Cu$_{2}$LaGeSi (I4mm), As$_{Si}$ defect, substitution level 1/5 / r2SCAN / substitution energy -0.48 eV